Calculations on the N-terminated diamond(100)–La interface with r²SCAN yield an areal energy density of the interface of 0.65 J m-2.